First-principles data

With rev-vdW-DF2, we obtain for N/Ru(0001) (1.7 N atoms/nm², most stable site) a maximal displacement magnitude among host atoms of 0.09 Å and a host-lattice strain energy of 0.24 eV. Calculations on the reactant complex of the gas-phase ligand exchange Al(CH3)2Cl + SiH3N(CH3)2 → Al(N(CH3)2)(CH3)Cl + SiH3CH3 (singlet) with ωB97M-V//ωB97X-D3(BJ) (remark: not checked against measurements) yield a ΔH_298 with respect to the isolated reactants of -112.6 kJ mol⁻¹. Calculations on Al–Cl bond cleavage in adsorbed AlCl on Mo(111), leaving Al* and Cl* with harmonic transition-state theory on RPBE//rev-vdW-DF2 yield a decadic logarithm of the forward rate coefficient in s⁻¹ at 200 °C of 11.7, a decadic logarithm of the forward rate coefficient in s⁻¹ at 300 °C of 11.8, a decadic logarithm of the forward rate coefficient in s⁻¹ at 400 °C of 11.9, a log₁₀(k_−1/s⁻¹), reverse step, per site with θ = 1 for each reacting adsorbate, T = 300 °C of 9.5 and a log10 of the reaction probability per gas-surface collision at 300 °C of 0.0. Calculations on the (Vac_O–Mg_Hf) defect complex in baddeleyite-type HfO₂ (charge -1, spin 1/2, on the O site with 3 Hf at a mean 2.08 Å, about C1 symmetry, nucleus: O with 3 Hf at 2.08 to 2.21 Å and 1 Mg at 2.33 Å, 4.43 Å from the atom with the most spin) with HSE06 yield a spin-up minus spin-down p occupation in the atom's PAW sphere of 0.016 electrons. Calculations on an O atom (bonded to 2 In and 2 Zn at 1.93 to 2.14 Å) in non-crystalline In-Zn oxide of metal composition In:Zn = 1:1 (defect-free, quenched sample 2) with r2SCAN with semicore states (remark: such values missed their lab check; a learned potential made the glass) yield a ¹⁷O quadrupole coupling C_Q (eQV_zz/h) of -1.80 MHz. Calculations on GaMe3 adsorbed on a free monolayer of WSe2 (coverage 0.66 per nm², intact) with r2SCAN+rVV10 (remark: not checked against measurements) yield an Ead (negative values indicate attraction to the surface) of -0.50 eV. Calculations on a single Si dopant replacing a host atom 2.1 Å under the Cu(111) surface with rev-vdW-DF2 yield a h_Si above the clean-surface top atomic plane of -2.09 Å, an off-site displacement of Si of 0.03 Å, a shortest Si–Cu distance of 2.52 Å, a q_Bader(Si) of 0.17 e and a maximal displacement magnitude among host atoms of 0.02 Å. Calculations on the gas-phase dissociative ionization e⁻ + IrCp(CO)(py) → IrCp(CO)⁺ + pyridine + 2 e⁻ (py: pyridine) with B2GP-PLYP-D3(BJ)//ωB97X-D3(BJ) (remark: not checked against measurements) yield a minimum energy thermochemically required for the reaction at 0 K of 9.02 eV.